First-principles data

Calculations on tetragonal calcium titanium vanadium nitride Ca2TiVN4 (space group P4mm, tetragonal) with PBEsol+DMFT at 600 K, paramagnetic yield a DMFT mass enhancement 1/Z of 2.85, a DMFT Sommerfeld coefficient Cel/T per formula unit of 24.2 mJ/(mol K²), a maximum DMFT instantaneous local moment √⟨m_z²⟩ of 1.68 μ_B, a DMFT long-time local moment along one axis in the paramagnetic state, maximum over sites of 0.75 μ_B and a DMFT spectral gap in the paramagnetic state of 0.0 eV.

With PBEsol+DMFT at 600 K, paramagnetic, we obtain for hexagonal titanium vanadium nitride TiVN2 (space group P63/mmc, hexagonal) a DMFT mass enhancement 1/Z of 1.40, a DMFT Sommerfeld coefficient Cel/T per formula unit of 13.4 mJ/(mol K²), a maximum DMFT instantaneous local moment √⟨m_z²⟩ of 1.75 μ_B, a DMFT long-time local moment along one axis in the paramagnetic state, maximum over sites of 0.40 μ_B and a DMFT spectral gap in the paramagnetic state of 0.0 eV.

With PBEsol+DMFT at 600 K, paramagnetic, we obtain for hexagonal gallium titanium nitride GaTi3N2 (space group P63/mmc, hexagonal) a DMFT mass enhancement 1/Z of 1.20, a DMFT Sommerfeld coefficient Cel/T per formula unit of 12.6 mJ/(mol K²), a maximum DMFT instantaneous local moment √⟨m_z²⟩ of 1.53 μ_B, a DMFT long-time local moment along one axis in the paramagnetic state, maximum over sites of 0.10 μ_B and a DMFT spectral gap in the paramagnetic state of 0.0 eV.

Calculations on orthorhombic sodium titanium niobium telluride Na2Ti2NbTe5 (space group Pmm2, orthorhombic) (double counting: fixed, bands: pbesol, kelvin: 600) with PBEsol+DMFT at 600 K with a fixed double counting, paramagnetic yield a DMFT mass enhancement 1/Z of 1.75, a DMFT Sommerfeld coefficient Cel/T per formula unit of 34.7 mJ/(mol K²) and a DMFT long-time local moment along one axis in the paramagnetic state, maximum over sites of 0.77 μ_B.